[SevenNet-l3i5 (machine-learned potential)] PdIn2 in P4/mmm: volume = 22.2 Å³/atom